First-principles data

Calculations on the elementary step CH3C(C)CHC* + * → CH2C(C)CHC* + H* on Ru(0001) with r2SCAN+rVV10//rev-vdW-DF2 (remark: not checked against measurements) yield a reaction energy with each species adsorbed separately of -0.21 eV.
Calculations on Cu on Mo(110)-supported pseudomorphic bilayer Ag (one adatom) with PBEsol (remark: not checked against measurements; probably depends on the cell's size; the added element's arrangement is assumed) yield a hopping barrier along the easiest diffusion direction of 0.332 eV.
Calculations on the self-trapped-hole peroxide state (q = +2) in amorphous InGaZnO4 quenched at 270 K/ps (mean over sites at the top of the valence band, Fermi level at the conduction band minimum, against the perfect film) with r²SCAN (remark: a learned potential made the glass; not checked against measurements, and a related check on crystals missed) yield an E_f (q = +2) of 3.15 eV.
With rev-vdW-DF2, we obtain for SiCl4 on clean Cu(100) (coverage 0.99 per nm², reacted: split into SiCl3 (on Cu) and Cl (on Cu), 1 Si-Cl bond opened) (remark: the same calculation in r2SCAN+rVV10 missed its lab check; other products may be lower) a reactive adsorption energy relative to the gas-phase molecule (negative = exothermic) of -1.51 eV.
Calculations on a free-standing HfO2 slab (parent phase: cubic Fm-3m, orientation: (100), cation layers: 6) (bare, held to its symmetry) with r2SCAN+rVV10 (remark: not checked against measurements; keeps its phase only while its symmetry is held; the k-mesh can miss a band edge) yield a depth of the bulk conduction band minimum below the mean vacuum level of the two faces of 3.85 eV.
Calculations on a Zn atom (bonded to 4 O; 3.72 Å from the defect) at an O vacancy (charge 0; the missing O was bonded to 2 In and 2 Zn; nearest metals Zn at 1.6 Å, Zn at 1.8 Å, In at 1.9 Å, In at 2.8 Å and Zn at 2.9 Å) in amorphous ternary oxide containing indium and zinc in a mole ratio of 1 to 3 with LAK on r2SCAN geometries (remark: such values missed their lab check; a learned potential made the glass) yield a ⁶⁷Zn NQCC (C_Q) of -19.1 MHz.
With r2SCAN molecular dynamics, we obtain for the recoil ejection of F from the surface of (2×1)-reconstructed Si(100) surface with each dimer bearing one H and one OH, the latter always on the same side of the row, and then 0.8 × 10¹⁴ cm⁻² of F put in place of OH (kick along the outward normal to the F atom, which has 1 F-Si bond to the surface and lies 0.59 Å below the highest atom, 1.18 nm² cell at 0 K) (remark: not checked against measurements) an estimated outward kinetic energy of the ejected F atom after a recoil of 6.737 eV of 0.15 eV and an estimated outward kinetic energy of the ejected F atom after a recoil of 8.47 eV of 2.16 eV.
With PBEsol ΔSCF on r2SCAN geometries, we obtain for Zn on Hf's site in HfSiO4 (space group I41/amd) (charge -2, atom: O with 1 Si at 1.61 Å, 1 Zn at 2.11 Å and 1 Hf at 2.17 Å, 2.1 Å from the defect) (remark: such values missed their lab check) an O 1s core-level binding energy shift from the defect-free crystal of -1.15 eV.
Calculations on the band of the symmetric Ru-C stretch of CH bonded to two C and Ru (one mode per cell) at the reacting site after the step O-H* + RuCp2 → O-Ru(C5H5)* + CpH on hydroxylated α-cristobalite SiO2(101) (single silanols, 4.9 OH/nm²) (1.6 nm² cell) with PBEsol (remark: not checked against measurements; the product may have lower forms; less sure, as it couples to atoms that were held; rough, from few k-points) yield an IR band intensity per simulation cell (sum over both field directions parallel to the surface) of 8.2 km/mol.
Calculations on the elementary step SiCl3N(CH3)2* → SiCl2N(CH3)2* + Cl* on the Si-terminated (011) surface of IrSi (axes b < a < c) with rev-vdW-DF2 yield a length of the breaking Si-Cl bond in the transition state of 2.13 Å, an abs(ν_imag) at the TS, rigid slab of 98 cm-1, a transition-state net Bader charge of the adsorbate of -0.22 e and a zero-point vibrational energy correction to the forward reaction barrier of -0.02 eV.
With LAK on r2SCAN geometries, we obtain for an H atom (neighbours Ga at 1.57 Å (which has 3 O), Zn at 1.93 Å (4 O); nearest O at 2.43 and 2.63 Å) at an O vacancy holding one H (charge 0; as H on metal; the missing O was bonded to 1 Ga and 3 Zn; nearest metals Zn at 1.7 Å, Ga at 1.8 Å, Zn at 2.0 Å, In at 3.2 Å and Ga at 3.5 Å) in amorphous 3:2:1 indium-gallium-zinc oxide (remark: not checked against measurements; a learned potential made the glass; this form is never the stable one in HSE06) a ¹H isotropic hyperfine coupling constant of 3.5 MHz, a weakest principal hyperfine coupling to the hydrogen-1 nucleus of 2.4 MHz, an intermediate-magnitude principal value of the ¹H hyperfine tensor of 2.6 MHz and a largest-magnitude principal value of the ¹H hyperfine tensor of 5.6 MHz.
With rev-vdW-DF2, we obtain for atomic H coadsorbed with 5.8 preadsorbed O atoms per nm² on Ir(111) (1.03 nm² cell) a sum of net atomic Bader charges over the adsorbate of -0.05 e, a work function shift upon adsorption of 0.01 eV and a top harmonic vibrational frequency of the adsorbed species of 2123 cm-1.
With transition-state theory on HSE06-D3(BJ)//r2SCAN+rVV10, we obtain for the reaction O-H* + SiMe3(NMe2) → O-SiMe3* + HNMe2 (SiMe3(NMe2) = (dimethylamino)trimethylsilane) on m-ZrO2(-111) hydroxylated with 4.5 bridging OH nm⁻² (1.33 nm² cell, gas at 10 Pa) (remark: r2SCAN+rVV10 missed its lab check on sticking probabilities) a log10 of the reverse rate constant in s⁻¹ at 250 °C of -2.8 and a log10 of the reactive uptake coefficient at 250 °C of -4.8.
With r2SCAN+rVV10 on r2SCAN geometries, we obtain for cleavage along a (111) plane doped with Mg at Rh sites in Rh (space group Fm-3m, no. 225) (4.0 Mg per nm² or 1 per 4 primitive cells of the plane, neutral cell, cut between atomic planes 2.19 Å apart) (remark: not checked against measurements) a change in unrelaxed cleavage energy per Mg atom with respect to the pristine crystal of -0.38 eV, a σ_max of the rigid traction–separation curve (estimated at the r²SCAN peak position) of 34.6 GPa and a relative change in peak traction compared with the pure crystal, estimated at the r2SCAN peak opening of -6.8 %.
With PBE0-D3(BJ)//ωB97X-D3(BJ), we obtain for the gas-phase ion-pair formation e⁻ + MoCpCl(CO) → MoCl(CO)⁺ + Cp⁻ + e⁻ (remark: not checked against measurements) a thermodynamic threshold energy at 0 K of 10.06 eV.
With r2SCAN+rVV10, we obtain for Ta_6 cluster on the clean α-Al2O3(0001) surface (unreacted with the surface) (remark: this method missed its lab check; the flat form isn't level) an energy of the heaped or upright form less the flat-lying form of 0.28 eV.
With ωB97M-V//ωB97X-D3(BJ), we obtain for WF6 + SiH3 → WF5 + SiH3F (abstraction, gas phase) an Eckart transmission coefficient for the highest-energy transition state at 100 °C of 1, an Eckart transmission coefficient for the highest-energy transition state at 200 °C of 1, an Eckart transmission coefficient for the highest-energy transition state at 300 °C of 1 and an Eckart transmission coefficient for the highest-energy transition state at 400 °C of 1.